{"compound": "gaseous CF2Cl2", "system": "name: dichlorodifluoromethane", "method": "B2GP-PLYP-D3(BJ)//ωB97X-D3(BJ)", "vertical ionization energy [eV]": 12.08, "adiabatic ionization energy [eV]": 11.60}
{"compound": "gaseous TaFCl4", "system": "name: tetrachlorofluorotantalum", "method": "r2SCAN-D4//ωB97X-D3(BJ)", "remark": "not checked against measurements", "vertical ionization energy [eV]": 10.96, "adiabatic ionization energy [eV]": 10.28, "vertical electron affinity [eV]": 1.65, "adiabatic electron affinity [eV]": 2.25, "anion vertical detachment energy [eV]": 2.57}
{"compound": "gaseous GaMe(OSiH3)", "system": "name: methyl(siloxo)gallium", "method": "B2GP-PLYP-D3(BJ)//ωB97X-D3(BJ)", "remark": "not checked against measurements", "vertical ionization energy [eV]": 7.80, "adiabatic ionization energy [eV]": 6.58, "vertical electron affinity [eV]": 1.19, "adiabatic electron affinity [eV]": 1.65, "anion vertical detachment energy [eV]": 2.01}
{"compound": "gaseous Ag(allyl)", "system": "name: (allyl)silver", "method": "B2GP-PLYP-D3(BJ)//ωB97X-D3(BJ)", "remark": "not checked against measurements", "vertical ionization energy [eV]": 7.59, "adiabatic ionization energy [eV]": 7.15, "vertical electron affinity [eV]": 0.62, "adiabatic electron affinity [eV]": 0.73, "anion vertical detachment energy [eV]": 0.75}
{"compound": "gaseous GeH3Cl", "system": "name: chlorogermane", "method": "PBE0-D3(BJ)//ωB97X-D3(BJ)", "vertical ionization energy [eV]": 11.11}
{"compound": "gaseous Mo(PF3)2", "system": "name: bis(trifluorophosphine)molybdenum", "method": "ωB97M-V//ωB97X-D3(BJ)", "remark": "not checked against measurements; a ground state's spin is unsure", "vertical ionization energy [eV]": 7.56, "adiabatic ionization energy [eV]": 6.66, "vertical electron affinity [eV]": 1.26, "adiabatic electron affinity [eV]": 1.65}
{"compound": "gaseous 1-C6H12", "system": "name: 1-hexene", "method": "CCSD(T)//ωB97X-D3(BJ)", "vertical ionization energy [eV]": 9.78, "adiabatic ionization energy [eV]": 9.35}
{"compound": "gaseous GaH2Br", "system": "name: bromodihydridogallium", "method": "ωB97M-V//ωB97X-D3(BJ)", "vertical ionization energy [eV]": 10.40}